DFT results

Task: estimate the r2SCAN result for LaAgZnGa2 (space group I-4m2).
Answer: average interband contribution to Im(ε) in the 800–2500 nm range 22

Task: estimate the r2SCAN+rVV10 shifted to the HSE06 gap result for AgCl6NaPu (space group P-31c).
Answer: real part of the refractive index at 589 nm with the electric field perpendicular to c 2.33 and RI at 589 nm (along c) 2.35

Q: What does r2SCAN give for AuHf4InN2 (space group P-6m2)?
A: The DOS(EF) (with SOC) is 0.32 per eV per atom.

Task: estimate the r2SCAN result for BaPt2S3 (space group P41212).
Answer: zz component of the Ba electric-field-gradient tensor in its principal axis system 4.86 ×10²¹ V/m², Ba quadrupolar asymmetry parameter ηQ 0.37, abs(CQ) for Ba 27.7 MHz and position of the highest-frequency peak in the barium NQR spectrum 14.2 MHz

Task: estimate the r2SCAN result for MoTi5Zn4 (space group P4/mmm).
Answer: ρλ figure of merit along the worst transport axis 52.4 ×10⁻¹⁶ Ω m²

Q: What does r2SCAN give for Mg5Sn6Y (space group C2/m)?
A: The partial DOS of Y 4d states at EF per eV and Y atom is 0.99, the partial DOS of Sn 5s states at EF per eV and Sn atom is 0.058 and the partial DOS of Sn 5p states at EF per eV and Sn atom is 0.40.

Q: What does r2SCAN give for Ge3La2PPt4 (space group P-4m2)?
A: The L* value is 73, the CIE a* is 0.00, the color parameter b* is 4 and the C* (CIELAB color) is 4.

Q: What does r2SCAN give for VZn6 (space group Fm-3m)?
A: The real relative permittivity (n² − k²) at 633 nm is 2.6 and the imaginary part of the dielectric function at 633 nm is 14.